DFT results

Calculations on Ga6 N5 P1 in Cm, no. 8 with PBEsol yield an average distance between Ga and its 3 nearest neighbours of 1.973 Å.